Computed values

In the lab, CrTiF5 (C2/c) shows a saturation moment per atom of 0.254 μB. When CrTiF5 (C2/c, no. 15) is calculated with r²SCAN+rVV10, the magnetization M is 0.00 μ_B/atom.

We ran PBE on PdF2 (Fd-3m, no. 227) and found that its maximum local magnetic moment is 1.26 Bohr magnetons, its saturation magnetic polarisation Js is 0.00 T and its energy change from FM to the most stable non-FM ordering is -41 meV per magnetic atom.

When Ba8LaCo (P-3m1, no. 164) is calculated with r2SCAN, the calculated density is 3.81 g/cm^3, the cohesive energy (E_coh) is 2.47 eV atom⁻¹ and the density of states at the Fermi level is 0.81 per eV per atom.

We ran r2SCAN on LaFeNi3Cu (P-6m2) and found that its maximum local magnetic moment is 2.94 Bohr magnetons, its saturation magnetic polarisation Js is 0.49 T, its absolute DOS spin polarization at EF is 38 % and its energy change from FM to the most stable non-FM ordering is 83 meV per magnetic atom.

When hexagonal perovskite CsCuCl3 (P6122, no. 178) is calculated with r2SCAN, the magnetization M is 0.00 μ_B/atom.

We ran r2SCAN on SrNi2Si2 (I4/mmm, no. 139) and found that its magnetization M is 0.00 μ_B/atom.

When natroxalate (Na2C2O4) is calculated with r²SCAN+rVV10, the shear modulus μ is 20 GPa and the Young's modulus (Y) is 53 GPa.

When SrPb3Se4 (Pm-3m, no. 221) is calculated with r²SCAN+rVV10, the magnetization M is 0.00 μ_B/atom.